First-principles data

Within r2SCAN+rVV10, hexagonal antiperovskite BiBa3N is found to have a mass per unit volume of 6.30 g/cm³, an energy above the lowest-energy combination of other phases of -150 meV atom⁻¹ and an energy of cohesion of 3.89 eV atom⁻¹.

Within r2SCAN+rVV10, Sc3Sb2S (No. 164) is found to have a mass per unit volume of 5.07 g/cm³, an energy above the lowest-energy combination of other phases of 55 meV atom⁻¹, an energy of cohesion of 4.97 eV atom⁻¹ and a DOS(E_F) of 0.31 per eV per atom.

In experiments on FeCu3S4 (idaite), the density is 4.2 g/cm³ (specific gravity). Within r2SCAN, FeCu3S4 (No. 121) is found to have a mass per unit volume of 4.41 g/cm³, an energy above the lowest-energy combination of other phases of 5 meV atom⁻¹, an energy of cohesion of 3.93 eV atom⁻¹ and a DOS(E_F) of 0.47 per eV per atom.

Within r2SCAN, orthorhombic CoMnSi (No. 62) is found to have a mass per unit volume of 6.55 g/cm³, an energy above the lowest-energy combination of other phases of -11 meV atom⁻¹, an energy of cohesion of 4.67 eV atom⁻¹ and a DOS(E_F) of 0.21 per eV per atom.